First-principles data

With r2SCAN meta-GGA, we obtain for an O atom (bonded to 3 In at 1.99 to 2.11 Å) in amorphous ternary oxide containing indium and zinc in a mole ratio of 5 to 1 (defect-free quenched configuration #2) (remark: such values missed their lab check; a learned potential made the glass) a ¹⁷O C_Q of 4.72 MHz and a ηQ of 0.79.

With transition-state theory on r²SCAN+rVV10, we obtain for the reaction O-H* + Ru(EtCp)2 → O-Ru(EtCp)* + EtCpH (Ru(EtCp)2 = bis(ethylcyclopentadienyl)ruthenium) at a full inhibitor layer of pivalic acid (bound by tBuCOOH + OH* → C5H9O2* + H2O; 2.8 per nm²) on amorphous SiO2 surface bearing 4.1 OH groups per nm² (cell footprint 1.45 nm², gas pressure set to 10 Pa) (remark: not checked against measurements; one patch of a glass that a learned potential made; the slab has a lower form; with estimated vibrations) an Arrhenius activation energy for reaction from the adsorbed state (250 °C) of 3.34 eV, a base-10 logarithm of the Arrhenius A factor for reaction from the adsorbed precursor state in s⁻¹ at 250 °C of 11.1, a log10 of the rate constant from the adsorbed state in s⁻¹ at 250 °C of -21.1, a log10(k_rev/s⁻¹) at 250 °C of 6.4 and a log10 of the reaction probability per surface collision at 250 °C of -34.0.

With HSE06 on r²SCAN geometries, we obtain for an excess Al atom in non-crystalline MgAl2O4 (charge state +3, EF at midgap, averaged over the lowest-energy site of each cell) (remark: not checked against measurements; a learned potential made the glass) a solution energy relative to a free Al atom of -5.89 eV.

With r²SCAN with HSE06 band edges + a hydrogenic model with r²SCAN's band mass, we obtain for Mg_i in ordered inverse spinel zinc orthostannate (P4_122) (remark: a lower state may be missing; the guest may have taken a host atom's site; the host's gap may be too narrow) a (+/2+) double donor level above the valence band of 3.16 eV and a (+/2+) double donor level below the conduction band of 0.11 eV.

Calculations on wurtzite Al0.67Sc0.33N alloyed with Y at 8.33% of the cation sites ((0001) thin film, -1% epitaxial strain, one Al28Sc16Y4N48 SQS supercell, lowest unconstrained path found for ferroelectric switching of 48 f.u.) with r²SCAN+rVV10 (remark: not checked against measurements) yield an activation barrier for ferroelectric switching of 70.1 meV per formula unit.

With ωB97M-V/SMD//B3LYP-D4, we obtain for the aqueous oxidation of the Si-Si bond of SiH2(SiH3)-SiH3 (a cluster model of silicon) by H2O2 with F⁻ (3 further explicit waters, etchant at 1 mol/L, its parts already together, multistep oxidation) (remark: this method missed its lab check) an electronic energy of the entrance-channel complex relative to the separated-reactant asymptote of -21.0 kJ mol⁻¹, a relative electronic energy of TS1 (Si–O formation and 2 H transfers, separated reactants taken as zero) of 32.5 kJ mol⁻¹, an electronic energy of the intermediate relative to the separated reactants (with the bond whole) of 24.2 kJ/mol, an electronic energy of the second transition state relative to the separated reactants (Si-O forms, Si-Si breaks, O-O breaks and 4 H transfers) of 65.2 kJ/mol and an electronic energy of the post-reactive complex measured from the reactants at infinite separation of -528.6 kJ mol⁻¹.

Calculations on adsorbed CH2CHCH on Si-terminated C54-TiSi2(111) with optB88-vdW//rev-vdW-DF2 (remark: the same calculation in rev-vdW-DF2 missed its lab check) yield an E_form using CH4 gas and H2 gas as references of 2.74 eV.

With PBEsol + dilute-defect thermodynamics, we obtain for orthorhombic Ru2Si (Pnma) (Si-rich by 0.2 at.%) (remark: the same calculation in r2SCAN missed its lab check on diffusion in compounds) an Ea,eff(V_Ru, ∥b, 300 °C), formation + migration of 2.91 eV, an Ea,eff(V_Si, ∥b, 300 °C), formation + migration of 5.07 eV and an effective Arrhenius activation energy at 300 °C for interstitial diffusion of Ru along [010], defect formation included of 5.17 eV.

With a mean-field microkinetic model on optB88-vdW//rev-vdW-DF2 (worse than guessing on published processes), we obtain for thermal atomic layer deposition of Ir on Ir(111) using IrCl(CO)3, NH3 and H2, pulsed in that order (doses: 10 Pa for 2 s then 100 Pa for 10 s then 100 Pa for 10 s, with 5 s purges) (remark: this model missed its lab check; the model has no sink for the precursor's carbon, so any that stays limits growth; unlimited, CVD-like growth from an endless supply of gas) a net areal density of Ir atoms added per cycle at 300 °C of 41 atoms/nm² and a net areal density of Ir atoms added per cycle at 400 °C of 2000 atoms/nm².

With PBEsol on r²SCAN+rVV10 geometries, we obtain for substitutional Sc_Ti at the 180° domain boundary on (100) in tetragonal PbTiO3 (epitaxially strained to SrTiO3 (a and b fixed), charge state q = -1, defect at fractional coordinates (0.5, 0.5, 0.5) of the non-polar parent cell, one defect per 65 Å² of wall, planar wall motion) (remark: not checked against measurements) a domain-wall propagation barrier in the absence of the defect, at equal wall area of 0.317 eV.

With HSE06 ΔSCF on r²SCAN geometries, we obtain for H_i in cubic boron nitride (F-43m) (charge -1, atom: N with 4 B at 1.51 to 1.98 Å, 3.2 Å from the defect) (remark: such values missed their lab check) a N 1s core-level shift relative to the perfect crystal of -2.14 eV.

Calculations on the etch step (*F)2(*O)3AlF → the surface without it + AlF3(g) (AlF3 leaving; once the site has reacted with 3 HF) on bare α-Al2O3(0001) (1.37 nm² cell) with r²SCAN+rVV10 (remark: not checked against measurements; it's only for a move to another site; other bonds change too) yield a ΔE_rxn before desorption of the products of 1.28 eV.